Calculated properties

r2SCAN+rVV10 gives monoclinic SiAs₂Se₅ in P2₁/m a ΔH_f of -0.2 eV atom⁻¹.
r2SCAN+D4 gives rhombohedral Ge₂Sb₄Se₃ in R3̄m a density of 5.74 g cm⁻³, a decomposition energy ΔE_d (compound minus competing phases) of 52 meV/atom and an electronic DOS g(E_F) of 0.02 per eV per atom.
r2SCAN+U gives orthorhombic Cr₂NbO₆ in Pbcn (remark: the magnetic order is undecided) a max. atomic moment of 2.14 μ_B, a J_s of 0.63 T, a magnitude of the spin polarisation P at the Fermi energy of 100 % and a ferromagnetic stabilization energy relative to the lowest competing magnetic order of 1 meV per magnetic atom.
r2SCAN+rVV10 gives triclinic Ca₂Bi₂(PO₄)₃Cl in P1 a density of 4.78 g cm⁻³ and a cohesive energy (E_coh) of 5.29 eV atom⁻¹.